Q: What does PBE give for ordered Ta0.5Nb0.5Bi (Pc) (remark: doubtful: it includes the strain energy of another functional's geometry)?
A: The formation energy from the elements is 0.4 eV atom⁻¹.

Q: What does PBE give for LiNa2S3 (Amm2) (remark: doubtful: it includes the strain energy of another functional's geometry)?
A: The formation energy from the elements is -0.8 eV atom⁻¹.

Task: estimate the PW91 result for Sn4GeSi3 (Pm) (remark: doubtful: it includes the strain energy of another functional's geometry).
Answer: formation energy from the elements 0.1 eV atom⁻¹

Q: What does r²SCAN give for Cd2STe (P3m1)?
A: The formation energy from the elements is -0.6 eV atom⁻¹.

Task: estimate the PET-OMat-S (machine-learned potential) result for Ir3Ru4 (R-3m).
Answer: formation energy from the elements 0.0 eV atom⁻¹

Q: What does PBE give for BaFe2HfO6 (R3) (remark: doubtful: it includes the strain energy of another functional's geometry)?
A: The formation energy from the elements is -2.2 eV atom⁻¹.

Q: What does LDA give for CGa2O (R-3m) (remark: doubtful: it includes the strain energy of another functional's geometry)?
A: The formation energy from the elements is -0.3 eV atom⁻¹.

Task: estimate the MACE-MPA-0 (machine-learned potential) result for SbTi2 (I4/mmm).
Answer: formation energy from the elements -0.5 eV atom⁻¹

Task: estimate the PET-OMat-S (machine-learned potential) result for BaIr6Si4Ti (P6/mmm).
Answer: formation energy from the elements -0.5 eV atom⁻¹

Task: estimate the r²SCAN result for ordered GaP0.25Sb0.75 (Cm) (remark: doubtful: it includes the strain energy of another functional's geometry).
Answer: formation energy from the elements -0.2 eV atom⁻¹

Q: What does PBE+D4 give for Cu7LiO4 (C2/m) (remark: doubtful: it includes the strain energy of another functional's geometry)?
A: The formation energy from the elements is -0.5 eV atom⁻¹.

Task: estimate the SevenNet-l3i5 (machine-learned potential) result for ordered Cd0.25Zn0.75S (Amm2).
Answer: formation energy from the elements -0.7 eV atom⁻¹

Q: What does RPBE give for NbP (P-6m2) (remark: doubtful: it includes the strain energy of another functional's geometry)?
A: The formation energy from the elements is -1.0 eV atom⁻¹.

Q: What does r²SCAN give for GeSi3O8 (P3)?
A: The formation energy from the elements is -2.7 eV atom⁻¹.

Task: estimate the SevenNet-l3i5 (machine-learned potential) result for AgAu3S8 (Amm2) (remark: doubtful: it includes the strain energy of another functional's geometry).
Answer: formation energy from the elements 0.2 eV atom⁻¹

Q: What does PBEsol give for Mg5Pt5Sr2 (Amm2)?
A: The formation energy from the elements is -0.6 eV atom⁻¹.

Task: estimate the r2SCAN+D3(BJ) result for ordered AlP0.5As0.5 (P-4m2) (P-4m2 order with 22% unlike pairs) (remark: doubtful: it includes the strain energy of another functional's geometry).
Answer: formation energy from the elements -0.7 eV atom⁻¹

Task: estimate the PBEsol result for CdMg3O6Zn2 (P31m).
Answer: formation energy from the elements -2.0 eV atom⁻¹

When SiO2 (P42/mnm) is measured, the formation enthalpy is -874.4 kJ/mol (stishovite, 298 K).
Q: What does PBE give for stishovite (SiO2) (P42/mnm)?
A: The formation energy from the elements is -2.6 eV atom⁻¹.

Task: estimate the PBE+D3(BJ) result for AsITa (P-6m2).
Answer: formation energy from the elements -0.1 eV atom⁻¹

Q: What does revPBE give for ordered Ta0.5Nb0.5C (P4/mmm)?
A: The formation energy from the elements is -0.6 eV atom⁻¹.

Task: estimate the r2SCAN+rVV10 result for ordered Sn0.5Si0.5O2 (P63mc).
Answer: formation energy from the elements -2.2 eV atom⁻¹

Q: What does SevenNet-l3i5 (machine-learned potential) give for Mn5Pt2Re (P4/mmm) (remark: doubtful: it relaxed to a cell whose proportions differ from the given one's by over 8%)?
A: The formation energy from the elements is -0.1 eV atom⁻¹.

Q: What does r²SCAN give for TaZr (Cmmm)?
A: The formation energy from the elements is 0.2 eV atom⁻¹.